{"formula": "VMgSi2O6", "sg": "No. 15", "xc": "r2SCAN+U", "mh* (6° from a) [mₑ]": 37}